Crystal	Space group	System	Functional	Remark	Defect formation enthalpy ΔH$_f$ [eV]
Si$_4$Ge$_3$C	P$\bar{4}$3m	neutral $\mathrm{V_{Ge}}$ center, 32-atom supercell, referenced to the pure elements	PBEsol	-	1.73
Sn$_2$Ge$_3$Se$_3$Te$_2$	Cm	neutral $\mathrm{Sn_{Ge}}$ center (site 1 of 3), 30-atom supercell, referenced to the pure elements	PBEsol	-	-0.31
Ga$_5$AlAs$_6$	R3	neutral $\mathrm{Ga_{Al}}$ center, 48-atom supercell, referenced to the pure elements	r²SCAN+rVV10	doubtful: it includes the strain energy of another functional's geometry	0.34
InSbTe3	P-1	neutral Sb-on-Te antisite (next to 3 In, 2 Sb and 1 Te), 30-atom cell, from the pure elements	PBE+D3(BJ)	doubtful: it includes the strain energy of another functional's geometry	0.48
tetragonal zirconium oxide sulfide	-	neutral $\mathrm{H_{i}}$ center, 48-atom supercell, referenced to the pure elements	PBE	-	2.01
AlN (aluminium nitride)	F$\bar{4}$3m	neutral $\mathrm{V_{N}}$ center, 54-site supercell, μ_Al at the Al-rich limit	MACE-MPA-0 (machine-learned potential)	-	2.39
monoclinic HfO2	P21/c	neutral F interstitial, 24-atom cell, from the pure elements	r2SCAN	-	0.03
ordered AlP$_{0.4}$As$_{0.6}$	Imm2	neutral $\mathrm{P_{As}}$ center (site 1 of 2), 30-atom supercell, referenced to the pure elements	MACE-MPA-0 (machine-learned potential)	-	-0.27